When the homogeneous gas reaction in which RuH2(PF3)3 oxidatively adds Si2H6 to afford RuH2(SiH3)2(PF3)3 is calculated with transition-state theory with Eckart tunneling on PBE0-D3(BJ)//ωB97X-D3(BJ) (remark: the same calculation in ωB97M-V missed its lab check on rates; overstated, as the saddle lies below the reactants; may be far slower at low pressure), the log10 of the rate constant in cm³ molecule⁻¹ s⁻¹ (100 °C, high-pressure limit) is -12.4, the log10 of the rate constant in cm³ molecule⁻¹ s⁻¹ (200 °C, high-pressure limit) is -13.0, the log10 of the rate constant in cm³ molecule⁻¹ s⁻¹ (300 °C, high-pressure limit) is -13.4 and the log10 of the rate constant in cm³ molecule⁻¹ s⁻¹ (400 °C, high-pressure limit) is -13.7.
When a free-standing (101) slab of tetragonal (P42/nmc) ZrO2 with 6 cation layers (3.6 × 3.6 × 5.2 Å indexing cell, 2 H2O per face, 2 Zr replaced by Al and 1 missing O per 45 Å² cell, dopants in the middle layers) is calculated with r2SCAN on r2SCAN+rVV10 geometries (remark: not checked against measurements; the doped film is only metastable), the solution energy (taking up corundum and giving off monoclinic ZrO2) is 1.214 eV per Al.
When Cd interstitial migration in iridium monosilicide (IrSi) (Pnma) (lattice parameters b < a < c) is calculated with r2SCAN (remark: not checked against measurements), the migration barrier (along [010]) is 1.69 eV, the migration barrier (in all three dimensions) is 2.08 eV and the solution energy at the highest saddle (against bulk Cd) is 5.20 eV.
When a Mn interstitial defect (Mn_i) in ordered Ga0.25Al0.75P (P-43m) (ordered alloy, chemical potentials referenced to the elemental phases) is calculated with r2SCAN with HSE06 band edges (remark: a lower state may be missing; not checked against measurements), the formation energy with Fermi level in mid gap is 1.31 eV and the most stable charge with Fermi level in mid gap is 2 e.
When the SiHCl3* → SiHCl2* + Cl* step on a CoSi(100) slab with Co/Si termination and 0.6 iPr-dad per nm² already adsorbed (1.56 nm² cell, iPr-dad: 1,4-diisopropyl-1,4-diazabutadiene) is calculated with r2SCAN+rVV10//rev-vdW-DF2 (remark: the same calculation in rev-vdW-DF2 missed its lab check on clean surfaces' barriers; the energy of spin polarization is rev-vdW-DF2's; the slab's lower magnetic state isn't used; the clean surface's value is doubtful; the clean surface's cell may differ in width), the energy of the transition state less that on the clean surface, both relative to the gas is -0.25 eV.
When an O atom (bonded to 3 In and 1 Zn; 3.55 Å from the defect) at an O vacancy holding one H (charge +1; as H on metal; the missing O was bonded to 1 In, 2 Ga and 1 Zn; nearest metals Ga at 1.9 Å, In at 2.4 Å, Zn at 2.5 Å, Ga at 2.6 Å and Ga at 3.5 Å) in a-In–Ga–Zn–O with cation ratio In:Ga:Zn = 3:2:1 is calculated with r2SCAN (remark: not checked against measurements; a learned potential made the glass; without the cell's charged background, about 0.2 eV higher per unit of positive charge; with the core hole its sign may differ), the initial-state O 1s binding-energy shift (relative to its element's mean in the defect-free film) is 0.27 eV and the initial-state O 1s binding-energy shift (relative to the same atom without the defect) is 0.02 eV.
We ran PBEsol ΔSCF on r2SCAN+rVV10 geometries on a surface Hf atom (bonded to 6 O, and to O of the adsorbate; 2.0 Å below the adsorbate-free surface's top heavy atom) beside reacted COS (turned into CHO2S (with OH from the slab, on Hf)) on HfO2(-111) (monoclinic, hydroxylated, 2.3 terminal OH nm⁻² + 2.3 bridging OH nm⁻²) (adsorbate coverage of 0.76 per nm²) (remark: its lab check passed, but had no case like this; its calibration, in a metal, may not carry over; other products may be lower; less sure for a transition metal in a compound) and found that its core-level Hf 4f7/2 binding energy (from the vacuum level of the adsorbate-free surface, calibrated to one measured line) is 21.13 eV.
When a shorted capacitor of polar (Pca21) Hf0.5Zr0.5O2 (001) between Mo(110) electrodes (8 cation planes thick, ordered alloy, bcc Mo strained to fit the film, abrupt single-domain model, polarization counted from cubic fluorite, with 1/2 O removed for each outermost cation at its top interface, polarized away from the top interface) is calculated with r2SCAN+rVV10 (remark: not checked against measurements), the out-of-plane electric field in the film (negative if it opposes the polarization) is 0.6 MV/cm.